First-principles data

At the PBEsol+DMFT level, a (100)-oriented surface of TiHf2N3 (P2_1/m) (5.4-Å-thick slab) shows a computed band gap of 0.00 eV. According to r2SCAN+rVV10, InAl3B4Sb6As2 (Cm) has a computed band gap of 0.00 eV.